Calculated properties

Calculations on PaAuBr$_6$ (P$\bar{1}$) with DFT-HSE06 yield a calculated minimum direct band gap of 2.77 eV, a bandgap calculated with spin–orbit coupling (SOC) of 2.52 eV and a calculated minimum vertical band gap in the presence of SOC of 2.53 eV.